Computed values

Calculations on HoHg(110) grown on MnBi(10-10) with r2SCAN+rVV10 yield a work per unit area to separate the interface into two free surfaces of 1.46 J/m2, a shortest nearest-neighbor distance across the interface of 2.92 Å and a work function difference (film minus the substrate) of -0.57 eV.
With r2SCAN+rVV10, we obtain for Sc2C(01-11) grown on Y2SiO5(10-1) (remark: this method failed a lab check: work of separation) a work per unit area to separate the interface into two free surfaces of 1.58 J/m2.
With r2SCAN+rVV10, we obtain for Pm-3m HfRu(110) on Pm-3m FeCo(110) a work per unit area to separate the interface into two free surfaces of 4.47 J/m2, a shortest nearest-neighbor distance across the interface of 2.55 Å and a work function difference (film minus the substrate) of -0.58 eV.
With r2SCAN+rVV10, we obtain for TaSi2(0001) grown on RuS2(100) (remark: this method failed a lab check: work of separation) a work per unit area to separate the interface into two free surfaces of 2.21 J/m2.